{"compound": "a Si dangling bond (backed by two Si and one O) near the interface of HfO2 on Si(001)", "system": "0.6 Å into the Si from interface 2, the lower (001) face of Si against HfO2, total charge -1, reaction: Si-H → bare Si + H in a nearby bond", "method": "r²SCAN + transition-state theory with a kT/h prefactor", "remark": "one path at one site in one model; a carrier stays in the bands, so the reacting atoms have another charge; the same calculation in HSE06 missed its lab check", "log10 of the zero-point-corrected forward rate per second (at 125 °C)": -19.0, "log10 of the zero-point-corrected forward rate per second (at 400 °C)": -5.8, "log10 of the zero-point-corrected reverse rate per second (at 125 °C)": 7.3, "log10 of the zero-point-corrected reverse rate per second (at 400 °C)": 9.8}
{"compound": "Ge•(Si₂Ge) dangling bond near the relaxed Si₀.₅Ge₀.₅(001)/SiO₂ boundary", "system": "0.5 Å into the Si0.5Ge0.5 from interface 2, total charge 0, reaction: Ge• + HCl → Ge-Cl + H", "method": "r²SCAN+rVV10 + transition-state theory with a kT/h prefactor", "remark": "one path at one site in one model; a route with other bond changes is lower; the released atom ends up bonded, not free; not checked against measurements", "log10 of the zero-point-corrected forward rate per second (at 125 °C)": 8.4, "log10 of the zero-point-corrected forward rate per second (at 400 °C)": 10.5, "log10 of the zero-point-corrected reverse rate per second (at 125 °C)": -0.3, "log10 of the zero-point-corrected reverse rate per second (at 400 °C)": 5.3}